Experiment gives Sn (I4/mmm) a bulk modulus of 56.65 GPa (body-centered tetragonal, high-pressure phase, extrapolated to zero pressure, diamond anvil XRD). bct Sn (I4/mmm) (started as I4/mmm) was studied in GGA-PBEsol, where its compression modulus equals 56 GPa.
In experiments on Nb (Im-3m), the bulk modulus is 170.3 GPa (bcc). Within GGA-PBE, Nb (Im-3m) is found to have a compression modulus of 170 GPa.
Within PET-OMat-S (machine-learned potential), In8NAs4Sb3 (No. 156) is found to have a compression modulus of 43 GPa.
Hf3CN2 (No. 164) was studied in PET-OMAD-S (machine-learned potential), where its compression modulus equals 252 GPa.
Al5GaN6 (P3m1) was studied in GGA-PBEsol, where its compression modulus equals 199 GPa.
Al2CS (P3m1) was studied in MACE-MPA-0 (machine-learned potential), where its compression modulus equals 106 GPa.
ordered AlP0.25As0.75 (No. 8) was studied in GGA-PBE, where its compression modulus equals 71 GPa.
CoCrB8 (No. 12) was studied in PET-OMat-S (machine-learned potential), where its compression modulus equals 264 GPa.
Within PET-MAD-S 1.6 (machine-learned potential), Sc3InN4 (Pm-3m) is found to have a compression modulus of 197 GPa.
Within SevenNet-l3i5 (machine-learned potential), TiCaSc2O6 (No. 146) is found to have a compression modulus of 155 GPa.
Within SevenNet-l3i5 (machine-learned potential), MnVAsBi (No. 156) is found to have a compression modulus of 81 GPa.
CuCoAl2 (Fm-3m) was studied in SevenNet-0 (machine-learned potential), where its compression modulus equals 149 GPa.
Within PET-MAD-S 1.6 (machine-learned potential), GaAlNAs (Pmm2) is found to have a compression modulus of 107 GPa.
Within GGA-PBEsol, Al2Hf (No. 227) is found to have a compression modulus of 125 GPa.
Within GGA-PBEsol, PdKF3 (No. 221) is found to have a compression modulus of 79 GPa.
Within GGA-PBEsol, MnNa2F6 (No. 225) is found to have a compression modulus of 29 GPa.